Relaxed structures from a DFT study of SiCl adsorbed on Si-terminated Mo3Si(110) precovered with 4.4 Cl per nm²

They can include metastable forms and reference structures, such as a clean host or a free molecule. Learned potentials proposed many of the starting structures, and made any amorphous part.

A slab (Cl7Mo48Si25), relaxed in rev-vdW-DF2 with the first 32 atoms held:
80
Lattice="11.9807 0 0 -3.9936 11.2955 0 0 0 22.5" pbc="T T F"
Si 5.99 0 6
Si 9.984 1.412 6
Si 1.997 2.824 6
Si 5.99 4.236 6
Si -1.997 5.648 6
Si 1.997 7.06 6
Si 5.99 8.472 6
Si -1.997 9.884 6
Mo 0.499 0.706 6.865
Mo 3.494 0.706 6.865
Mo -0.499 3.53 6.865
Mo 8.486 3.53 6.865
Mo 4.493 6.354 6.865
Mo 7.488 6.354 6.865
Mo 0.499 9.178 6.865
Mo 3.494 9.178 6.865
Mo 7.987 0.706 7.729
Mo 5.99 2.118 7.729
Mo 3.994 3.53 7.729
Mo 1.997 4.942 7.729
Mo 0 6.354 7.729
Mo -1.997 7.766 7.729
Mo 7.987 9.178 7.729
Mo 5.99 10.589 7.729
Mo 1.498 2.118 8.594
Mo 10.483 2.118 8.594
Mo 6.489 4.942 8.594
Mo 9.485 4.942 8.594
Mo 2.496 7.766 8.594
Mo 5.491 7.766 8.594
Mo -1.498 10.589 8.594
Mo 1.498 10.589 8.594
Si 11.977 -0.001 9.423
Si 3.993 1.412 9.445
Si 7.984 2.823 9.439
Si 0.004 4.236 9.439
Si 3.994 5.647 9.445
Si 7.991 7.06 9.423
Si -0.01 8.463 9.431
Si 4.003 9.892 9.431
Mo 9.433 0.624 10.341
Mo 6.536 0.8 10.335
Mo 5.446 3.442 10.337
Mo 2.541 3.617 10.337
Mo 1.452 6.259 10.335
Mo -1.445 6.435 10.341
Mo -2.538 9.09 10.332
Mo 6.532 9.265 10.332
Mo 1.974 0.686 11.105
Mo 9.984 3.53 11.092
Mo 6.013 6.374 11.105
Mo 3.992 7.771 11.133
Mo 1.997 9.178 11.076
Mo 0.002 10.584 11.133
Mo -0.007 2.12 11.16
Mo 7.994 4.939 11.16
Mo 4.406 1.932 12.111
Mo 7.573 2.306 12.118
Mo 0.415 4.753 12.118
Mo 3.581 5.128 12.11
Mo 8.403 7.614 12.146
Mo -0.402 7.944 12.096
Mo 4.395 10.41 12.097
Mo 7.571 10.74 12.147
Si 5.982 0.033 12.697
Si 9.997 1.372 12.723
Si 2.007 2.857 12.704
Si 5.98 4.202 12.704
Si -2.01 5.687 12.723
Si 2.006 7.026 12.697
Si 6.014 8.508 12.705
Si -2.02 9.847 12.705
Si 7.988 9.176 14.059
Cl 3.175 2.059 14.434
Cl 8.766 2.163 14.42
Cl -0.78 4.896 14.42
Cl 4.812 5 14.433
Cl 0.809 7.812 14.415
Cl 3.184 10.543 14.415
Cl 7.991 9.174 16.123

A slab (Cl7Mo48Si25), relaxed in rev-vdW-DF2 with the first 32 atoms held:
80
Lattice="11.9807 0 0 -3.9936 11.2955 0 0 0 22.5" pbc="T T F"
Si 5.99 0 6
Si 9.984 1.412 6
Si 1.997 2.824 6
Si 5.99 4.236 6
Si -1.997 5.648 6
Si 1.997 7.06 6
Si 5.99 8.472 6
Si -1.997 9.884 6
Mo 0.499 0.706 6.865
Mo 3.494 0.706 6.865
Mo -0.499 3.53 6.865
Mo 8.486 3.53 6.865
Mo 4.493 6.354 6.865
Mo 7.488 6.354 6.865
Mo 0.499 9.178 6.865
Mo 3.494 9.178 6.865
Mo 7.987 0.706 7.729
Mo 5.99 2.118 7.729
Mo 3.994 3.53 7.729
Mo 1.997 4.942 7.729
Mo 0 6.354 7.729
Mo -1.997 7.766 7.729
Mo 7.987 9.178 7.729
Mo 5.99 10.589 7.729
Mo 1.498 2.118 8.594
Mo 10.483 2.118 8.594
Mo 6.489 4.942 8.594
Mo 9.485 4.942 8.594
Mo 2.496 7.766 8.594
Mo 5.491 7.766 8.594
Mo -1.498 10.589 8.594
Mo 1.498 10.589 8.594
Si 11.971 0.004 9.439
Si 3.997 1.419 9.432
Si 0 4.227 9.438
Si 3.996 5.649 9.439
Si 7.987 7.071 9.429
Si -0.012 8.466 9.445
Si 4.011 9.879 9.448
Si 8.004 2.851 9.47
Mo 9.436 0.633 10.345
Mo 6.511 0.752 10.266
Mo 2.566 3.609 10.319
Mo 1.458 6.279 10.315
Mo -1.463 6.449 10.338
Mo -2.544 9.107 10.33
Mo 6.539 9.271 10.344
Mo 5.447 3.45 10.356
Mo 2.015 0.709 11.087
Mo 5.978 6.376 11.088
Mo 1.995 9.173 11.1
Mo 0.023 2.106 11.158
Mo 10.03 3.554 11.165
Mo 8 5.006 11.152
Mo 3.982 7.767 11.166
Mo 0.003 10.58 11.157
Mo 7.516 2.171 12.03
Mo 0.486 4.853 12.048
Mo 4.412 1.903 12.11
Mo 3.538 5.096 12.118
Mo 8.409 7.635 12.091
Mo 7.58 10.785 12.111
Mo -0.396 7.938 12.155
Mo 4.402 10.435 12.152
Si 6.029 0.019 12.723
Si 9.893 1.343 12.728
Si 2.013 2.878 12.7
Si 6.042 4.201 12.688
Si -1.862 5.777 12.721
Si 1.972 7.02 12.739
Si 5.978 8.518 12.708
Si -1.995 9.847 12.704
Si 8.656 3.762 13.423
Cl 3.249 2.035 14.408
Cl 4.891 4.934 14.414
Cl 7.189 7.741 14.414
Cl -3.172 10.663 14.42
Cl 0.83 7.813 14.507
Cl 3.199 10.58 14.504
Cl 8.893 4.248 15.431

A slab (Cl7Mo48Si25), relaxed in rev-vdW-DF2 with the first 32 atoms held:
80
Lattice="11.9807 0 0 -3.9936 11.2955 0 0 0 22.5" pbc="T T F"
Si 5.99 0 6
Si 9.984 1.412 6
Si 1.997 2.824 6
Si 5.99 4.236 6
Si -1.997 5.648 6
Si 1.997 7.06 6
Si 5.99 8.472 6
Si -1.997 9.884 6
Mo 0.499 0.706 6.865
Mo 3.494 0.706 6.865
Mo -0.499 3.53 6.865
Mo 8.486 3.53 6.865
Mo 4.493 6.354 6.865
Mo 7.488 6.354 6.865
Mo 0.499 9.178 6.865
Mo 3.494 9.178 6.865
Mo 7.987 0.706 7.729
Mo 5.99 2.118 7.729
Mo 3.994 3.53 7.729
Mo 1.997 4.942 7.729
Mo 0 6.354 7.729
Mo -1.997 7.766 7.729
Mo 7.987 9.178 7.729
Mo 5.99 10.589 7.729
Mo 1.498 2.118 8.594
Mo 10.483 2.118 8.594
Mo 6.489 4.942 8.594
Mo 9.485 4.942 8.594
Mo 2.496 7.766 8.594
Mo 5.491 7.766 8.594
Mo -1.498 10.589 8.594
Mo 1.498 10.589 8.594
Si 4.001 1.411 9.411
Si 7.976 2.826 9.424
Si -0.004 4.24 9.442
Si 3.998 5.643 9.443
Si 7.994 7.06 9.442
Si -0.008 8.475 9.434
Si 4.003 9.886 9.436
Si -3.985 11.292 9.433
Mo 9.431 0.627 10.317
Mo 6.559 0.781 10.34
Mo 5.43 3.46 10.339
Mo 2.545 3.618 10.317
Mo 1.454 6.257 10.331
Mo 6.563 9.258 10.336
Mo -1.459 6.453 10.35
Mo -2.558 9.07 10.375
Mo 2.008 0.73 11.103
Mo 0.004 2.121 11.138
Mo 9.976 3.499 11.102
Mo 5.994 6.36 11.127
Mo 3.993 7.766 11.111
Mo 2.012 9.175 11.099
Mo 0.014 10.607 11.12
Mo 7.976 4.926 11.162
Mo 4.394 1.973 12.098
Mo 0.433 4.764 12.083
Mo 3.556 5.101 12.142
Mo -0.38 7.978 12.096
Mo 4.403 10.474 12.113
Mo 7.595 10.793 12.07
Mo 7.591 2.26 12.153
Mo 8.332 7.513 12.268
Si 9.931 1.356 12.709
Si 2.07 2.896 12.712
Si 5.966 4.201 12.727
Si 9.982 5.606 12.665
Si 2.008 7.023 12.7
Si 6 8.462 12.672
Si -1.965 9.878 12.692
Si 2.04 11.281 12.693
Si 5.976 1.983 14.04
Cl -0.883 4.96 14.419
Cl 0.822 7.833 14.414
Cl -3.173 10.655 14.387
Cl 4.858 5.104 14.458
Cl 5.063 9.313 14.462
Cl 8.302 7.383 14.646
Cl 6.005 1.903 16.098

A slab (Cl7Mo48Si25), relaxed in rev-vdW-DF2 with the first 32 atoms held:
80
Lattice="11.9807 0 0 -3.9936 11.2955 0 0 0 22.5" pbc="T T F"
Si 5.99 0 6
Si 9.984 1.412 6
Si 1.997 2.824 6
Si 5.99 4.236 6
Si -1.997 5.648 6
Si 1.997 7.06 6
Si 5.99 8.472 6
Si -1.997 9.884 6
Mo 0.499 0.706 6.865
Mo 3.494 0.706 6.865
Mo -0.499 3.53 6.865
Mo 8.486 3.53 6.865
Mo 4.493 6.354 6.865
Mo 7.488 6.354 6.865
Mo 0.499 9.178 6.865
Mo 3.494 9.178 6.865
Mo 7.987 0.706 7.729
Mo 5.99 2.118 7.729
Mo 3.994 3.53 7.729
Mo 1.997 4.942 7.729
Mo 0 6.354 7.729
Mo -1.997 7.766 7.729
Mo 7.987 9.178 7.729
Mo 5.99 10.589 7.729
Mo 1.498 2.118 8.594
Mo 10.483 2.118 8.594
Mo 6.489 4.942 8.594
Mo 9.485 4.942 8.594
Mo 2.496 7.766 8.594
Mo 5.491 7.766 8.594
Mo -1.498 10.589 8.594
Mo 1.498 10.589 8.594
Si 3.99 1.406 9.434
Si 0.006 4.238 9.436
Si 3.987 5.653 9.44
Si 7.99 7.064 9.444
Si 4.01 9.873 9.444
Si 7.983 11.292 9.44
Si 8.009 2.844 9.463
Si -0.01 8.466 9.451
Mo 9.428 0.628 10.345
Mo 6.545 0.732 10.26
Mo 5.442 3.453 10.311
Mo 2.54 3.621 10.316
Mo 1.45 6.282 10.327
Mo -1.45 6.43 10.344
Mo -2.536 9.105 10.334
Mo 6.538 9.271 10.344
Mo 2.018 0.718 11.128
Mo 0.018 2.097 11.112
Mo 10.029 3.539 11.149
Mo 5.984 6.363 11.098
Mo 1.998 9.172 11.103
Mo 7.977 4.969 11.176
Mo 3.995 7.774 11.163
Mo 0.008 10.584 11.175
Mo 4.444 2.011 12.034
Mo 7.454 2.169 12.044
Mo 0.416 4.808 12.072
Mo 3.579 5.092 12.09
Mo 8.409 7.635 12.092
Mo 7.583 10.786 12.114
Mo -0.39 7.939 12.165
Mo 4.395 10.43 12.16
Si 6.011 0.036 12.722
Si 9.9 1.351 12.72
Si 2.092 2.84 12.713
Si 5.96 4.184 12.726
Si -1.892 5.782 12.717
Si 1.995 7.006 12.718
Si 5.99 8.527 12.716
Si -2.002 9.825 12.722
Si 8.79 3.637 13.42
Cl 0.913 3.689 14.43
Cl 7.189 7.743 14.425
Cl -3.152 10.696 14.434
Cl 4.836 4.94 14.486
Cl 0.824 7.736 14.493
Cl 3.202 10.554 14.489
Cl 9.107 4.103 15.419

A slab (Cl7Mo48Si25), relaxed in rev-vdW-DF2 with the first 32 atoms held:
80
Lattice="11.9807 0 0 -3.9936 11.2955 0 0 0 22.5" pbc="T T F"
Si 5.99 0 6
Si 9.984 1.412 6
Si 1.997 2.824 6
Si 5.99 4.236 6
Si -1.997 5.648 6
Si 1.997 7.06 6
Si 5.99 8.472 6
Si -1.997 9.884 6
Mo 0.499 0.706 6.865
Mo 3.494 0.706 6.865
Mo -0.499 3.53 6.865
Mo 8.486 3.53 6.865
Mo 4.493 6.354 6.865
Mo 7.488 6.354 6.865
Mo 0.499 9.178 6.865
Mo 3.494 9.178 6.865
Mo 7.987 0.706 7.729
Mo 5.99 2.118 7.729
Mo 3.994 3.53 7.729
Mo 1.997 4.942 7.729
Mo 0 6.354 7.729
Mo -1.997 7.766 7.729
Mo 7.987 9.178 7.729
Mo 5.99 10.589 7.729
Mo 1.498 2.118 8.594
Mo 10.483 2.118 8.594
Mo 6.489 4.942 8.594
Mo 9.485 4.942 8.594
Mo 2.496 7.766 8.594
Mo 5.491 7.766 8.594
Mo -1.498 10.589 8.594
Mo 1.498 10.589 8.594
Si 11.972 0.01 9.419
Si 3.995 1.416 9.438
Si 7.996 2.821 9.44
Si 0.004 4.236 9.44
Si 3.993 5.65 9.448
Si 7.991 7.062 9.424
Si 0.001 8.467 9.438
Si 4.008 9.896 9.424
Mo 6.548 0.792 10.311
Mo 5.451 3.441 10.333
Mo 2.541 3.617 10.339
Mo 1.459 6.268 10.34
Mo -1.441 6.434 10.341
Mo -2.534 9.09 10.329
Mo 6.529 9.274 10.317
Mo 9.414 0.613 10.371
Mo 1.979 0.688 11.098
Mo 9.983 3.526 11.095
Mo 6.016 6.366 11.101
Mo 4.012 7.79 11.141
Mo 2.02 9.204 11.107
Mo 0.008 10.599 11.117
Mo 0 2.124 11.159
Mo 7.994 4.933 11.158
Mo 4.412 1.955 12.091
Mo 7.557 2.279 12.134
Mo 0.413 4.756 12.117
Mo 3.589 5.129 12.111
Mo 8.424 7.608 12.138
Mo -0.395 7.95 12.084
Mo 7.579 10.735 12.121
Mo 4.332 10.349 12.24
Si 6.011 0.083 12.664
Si 10.009 1.38 12.719
Si 1.998 2.865 12.705
Si 5.982 4.191 12.709
Si -2.005 5.678 12.725
Si 2.025 7.03 12.699
Si 6.058 8.483 12.67
Si -2.007 9.854 12.701
Si 7.997 9.192 14.044
Cl 3.159 2.067 14.422
Cl 8.796 2.156 14.413
Cl -0.761 4.921 14.424
Cl 4.821 5.018 14.431
Cl 0.854 7.842 14.398
Cl 4.223 10.187 14.632
Cl 8.012 9.183 16.101
